## Nb (110) (Im-3m)/AlSb (110) (F-43m)
r2SCAN+rVV10 results
remark: this method failed a lab check: work of separation
W<sub>sep</sub>: 2.35 J/m²